BEEF-vdW run on PtCu2Ag3 (space group Cm) (remark: doubtful: it includes the strain energy of another functional's geometry) finished: energy of mixing from PtCu5 and PtAg5 in the C2/m structure = 59.57 meV/atom